DFT results

gaseous Ti(GeH3)Cl3⁺, doublet, rearranged, cation of: trichloro(germyl)titanium by ωB97X-D3(BJ) → r(Ti-Ge) 3.660 Å, d$_{min}$(Ti–Cl) 2.141 Å